Crystal & System & Method & Remark & Charge state with the lowest formation energy at every Fermi level in the GaN gap [e] \\
\hline
Si_Ga near the interface of the Si₃N₄-capped polar faces of GaN & 3.3 Å into the GaN from interface 1, the Ga face, (0001), of GaN against Si3N4 & TASK & one site in one model; shallow levels aren't counted & 1 \\